Y$_{2}$IrAuIn$_{4}$ [Amm2, #38] by DFT-r2SCAN => imaginary dielectric function ε$_{2}$ (interband only) at 0.5 eV 39, imaginary dielectric function ε$_{2}$ (interband only) at 0.75 eV 30, imaginary dielectric function ε$_{2}$ (interband only) at 1 eV 25, imaginary dielectric function ε$_{2}$ (interband only) at 1.25 eV 27, imaginary dielectric function ε$_{2}$ (interband only) at 1.5 eV 23, imaginary dielectric function ε$_{2}$ (interband only) at 2 eV 22
AgSb$_{2}$F$_{12}$ [P-1, #2] by r2SCAN+rVV10 => mean Bader effective charge Q$_{B}$ of Ag 1.38 e, mean Bader effective charge Q$_{B}$ of Sb 3.39 e, mean Bader effective charge Q$_{B}$ of F -0.68 e
CuTcO$_{4}$Br [C2/m, #12] by r2SCAN+U => first-neighbor distance r(Tc–O) 1.68 Å, first-neighbor distance r(Cu–O) 1.93 Å, first-neighbor distance r(Cu–Br) 2.45 Å
RbMnO$_{4}$ [Pnma, #62] by DFT-r2SCAN => Rb-site V$_{zz}$ 2.44 ×10²¹ V/m², EFG asymmetry parameter η at the Rb site 0.85, magnitude of C$_{Q}$(Rb) 7.89 MHz, highest zero-field quadrupole resonance frequency of the Rb nuclei 4.40 MHz, Mn-site V$_{zz}$ -0.55 ×10²¹ V/m², EFG asymmetry parameter η at the Mn site 0.25